DFT results

Calculations on Ag3Cd(0001) surface (space group P63/mmc, #194) (film thickness 7.1 Å) with DFT (PBE) yield a work function Φ of 4.25 eV.
With DFT (LDA), we obtain for In2AlGaMg2O8 (space group Pm, #6) (remark: doubtful: it includes the strain energy of another functional's geometry) an energy of mixing ΔE_mix (reference states: InGaMgO4 and InAlMgO4, both in space group R3m) of -0.466 meV atom⁻¹.